La5Ti5O17 (space group Pnnm) by r²SCAN+U => formation energy from the elements -3.64 eV per atom
Zr2B (space group C2/m) by r2SCAN => formation energy from the elements -0.44 eV per atom
Y3Zr4 (space group P63/m) by r2SCAN => formation energy from the elements 0.10 eV per atom
CuAg2Au8 (space group C2/m) by r2SCAN => formation energy from the elements -0.04 eV per atom
CsNaMg2As2 (space group P4mm) by r²SCAN+rVV10 => formation energy from the elements -0.78 eV per atom
YAuGa (space group C2/m) by r2SCAN => formation energy from the elements -0.89 eV per atom
ReOF2 (space group C2/m) by r²SCAN+rVV10 => formation energy from the elements -2.00 eV per atom
Pt5Ag (space group P4/mmm) by r2SCAN => formation energy from the elements 0.01 eV per atom
ordered NaI0.75Br0.25 (space group P2/c) by r²SCAN+rVV10 => formation energy from the elements -1.54 eV per atom
Sr2AgAs2 (space group C2/m) by r²SCAN+rVV10 => formation energy from the elements -0.98 eV per atom
Ta6Ru5Rh (space group C2/m) by r2SCAN => formation energy from the elements -0.43 eV per atom
C2H3KN4O4 (space group P21/c) by r²SCAN+rVV10 => formation energy from the elements -0.40 eV per atom
Rb4Ag3F10 (space group I4/mmm) by r2SCAN => formation energy from the elements -2.16 eV per atom
Sr2CuAu4Ge3 (space group P-4m2) by r2SCAN => formation energy from the elements -0.49 eV per atom
W2RhIr5 (space group Amm2) by r2SCAN => formation energy from the elements -0.36 eV per atom
K3ZrSe3 (space group C2/m) by r²SCAN+rVV10 => formation energy from the elements -1.43 eV per atom
Sc4MgIr2Ga (space group R-3m) by r2SCAN => formation energy from the elements -0.75 eV per atom
Ba5SrSb4 (space group C2/m) by r²SCAN+rVV10 => formation energy from the elements -1.21 eV per atom
CaZr2Ni9 (space group R-3m) by r2SCAN => formation energy from the elements -0.28 eV per atom
Zr4GaC2As (space group P-6m2) by r2SCAN => formation energy from the elements -0.97 eV per atom
TaV3Te8 (space group R-3m) by r²SCAN+rVV10 => formation energy from the elements -0.45 eV per atom
YAm5N6 (space group C2/m) by r2SCAN => formation energy from the elements -1.40 eV per atom
Cs4Ce3YSe8 (space group R-3m) by r²SCAN+rVV10 => formation energy from the elements -2.02 eV per atom
Cs4Rb2AuO (space group Cm) by r2SCAN => formation energy from the elements -0.48 eV per atom